Calculated properties

According to BEEF-vdW on rev-vdW-DF2 geometries, an ordered monolayer of the sulfonic acid C8H18O3S (R-SO3H → RSO3* + H*, R = octyl, H* on a surface anion) on bare rutile GeO2(110) (3.74 molecules per nm², 2 per cell) (remark: not checked against measurements; sensitive to the slab's thickness) has a reaction energy per molecule (from the uncoated surface and the gas, negative if favourable) of -1.94 eV.
According to r2SCAN+rVV10 on rev-vdW-DF2 geometries, an ordered monolayer of the phosphonic acid C6H2F5O3P (R-PO(OH)2 → RPO3H* + ½ H2, R = pentafluorophenyl) on clean Al(111) single-crystal surface (2.9 molecules per nm², 1 per cell) (remark: not checked against measurements; a thicker slab binds a little more weakly) has a reaction energy per molecule (from the uncoated surface and the gas, negative if favourable) of -2.69 eV.